Computed values

Crystal & Case & Functional & Remark & Result \\
\hline
the aqueous cleavage of the Si-O bond of Si(CH3)(OH)2-OSiH3 (a cluster model of a low-k organosilicate) by H3PO4 with H3O⁺ & 3 further explicit waters, etchant at 1 mol/L, its parts already together, an alternative to the lowest path found, direct path with no adduct & ωB97M-V/C-PCM//B3LYP-D4 & this method missed its lab check & Gibbs energy barrier at 25 °C (largest rise from the reactants or any minimum reached first) 93.0 kJ/mol \\
amorphous In-Ga-Zn oxide (In:Ga:Zn = 1:1:2) & O atom (bonded to 4 Zn; 3.64 Å from the defect) at an O vacancy holding one H (charge -1; as H on metal; the missing O was bonded to 1 In, 1 Ga and 2 Zn; nearest metals In at 1.6 Å, Ga at 1.6 Å, Zn at 2.5 Å, Ga at 2.9 Å and Zn at 2.9 Å) & HSE06 on r2SCAN geometries & such values missed their lab check; a learned potential made the glass; metals trap two of the electrons, and in HSE06 such forms are almost never as stable as charge +1 & quadrupole coupling C_Q of ¹⁷O 3.17 MHz \\
a Si dangling bond (backed by three N) with As in place of the Si near the interface of Si3N4 on the polar faces of Al0.25Ga0.75N & 5.1 Å into the amorphous Si3N4 from interface 2, the N face, (000-1), of Al0.25Ga0.75N against Si3N4 & r2SCAN & one site in one model; one charge is only metastable; the same calculation in HSE06 missed its lab check & transition level above valence band of Al0.25Ga0.75N (-1/-2) 3.00 eV \\
reaction NiI* → Ni* + I* on Ni/Si-terminated NiSi(010) (axes b < a < c) & - & RPBE//rev-vdW-DF2 & - & activation barrier from the adsorbed reactant 0.25 eV \\